First-principles data

Within HSE, a (001) film of LaCuIn2 (about 11 Å thick (on the ordered crystal's own axes)) is found to have a vacuum work function of 4.0 eV.
Within r²SCAN, F substituting for O in Ca4OCl6 in P63mc (1 in 4) is found to have an a of 9.057 Å, a c-axis lattice parameter of 6.875 Å, a ⟨d⟩ from the doped site to its 4 NNs of 2.362 Å and a ΔV_atom/V_atom of 0.416 %.
The point defect As_Si in Mn2IrSi in No. 216 (site fraction 1/8) was studied in mBEEF (remark: doubtful), where its DOS within ~0.4 eV of EF equals 0.511 states/eV per atom, its electron spin polarization in an energy window around EF equals 98.29 %, its net magnetic moment of the simulation cell (spin only) equals 25 μB and its largest single-site spin moment (m_max) equals 3.397 μB.
RhPt3 in No. 221 was studied in LDA, where its DOS within ~0.4 eV of EF equals 1.539 states/eV per atom.
Within LDA, a (010)-oriented ZrCoSi surface in No. 62 (5.7 Å thick) (remark: doubtful: it includes the strain energy of another functional's geometry) is found to have a surface energy of 2.7 J m-2.
Within GGA-PBEsol, a neutral Cd vacancy in CdIn2GeN4 in I-42m (32-atom cell, from the pure elements) is found to have a defect formation energy of 3.6 eV.
The point defect Mn_Ti in Cu3Au-type TiIr3 (site fraction 1/8) was studied in GGA-PBEsol, where its a equals 3.826 Å, its ⟨d⟩ from the doped site to its 12 NNs equals 2.669 Å and its ΔV_atom/V_atom equals -0.582 %.
Within TASK, Sb substituting for Nb in 2H-NbS2 in P63/mmc (1 in 8) is found to have a DOS within ~0.4 eV of EF of 0.503 states/eV per atom.
a (10-10)-oriented BaCu2Al surface in No. 194 (7.4 Å thick) was studied in HSEsol, where its vacuum work function equals 3.0 eV.
The point defect In_Pd in Y3Pd2Al7 in No. 166 (site fraction 1/8) was studied in HSE, where its DOS within ~0.4 eV of EF equals 0.366 states/eV per atom.
Zr2Co2Sn in No. 65 was studied in GGA-PBEsol (remark: without LO-TO splitting), where its top zone-centre optical mode equals 232 1/cm.
LaPt4CuGa2 in No. 166 was studied in HSE, where its calculated band gap Eg equals 0.0 eV.
HfFeCo4 in No. 216 was studied in LDA, where its DOS within ~0.4 eV of EF equals 1.360 states/eV per atom, its electron spin polarization in an energy window around EF equals -57.74 % and its largest single-site spin moment (m_max) equals 2.676 μB.
indium orthovanadate-I was studied in r²SCAN+rVV10, where its calculated largest Eg near the Fermi energy equals 3.348 eV and its calculated HOMO-LUMO gap equals 3.348 eV.
The point defect C_As (site 2 of 3) in InGa6As7 in No. 146 (site fraction 1/14) was studied in LDA, where its calculated largest Eg near the Fermi energy equals 0.280 eV and its calculated HOMO-LUMO gap equals 0.000 eV.
PtNi2Cu3 in Cm was studied in GGA-PBEsol (remark: without LO-TO splitting), where its top zone-centre optical mode equals 276 1/cm.